DFT results

| compound | symmetry | case | functional | remark | result |
|---|---|---|---|---|---|
| GeSi10C | P3m1 | +1.5% biaxial strain parallel to (11-20), zero out-of-plane strain | MACE-MPA-0 (machine-learned potential) | - | lowest zone-centre optic mode frequency (negative when imaginary) 58.66 cm⁻¹ |
| FeRu3Ga12 | Amm2 | - | HISS | without LO-TO splitting | maximum zone-center phonon frequency (no LO-TO splitting) 339 cm⁻¹ |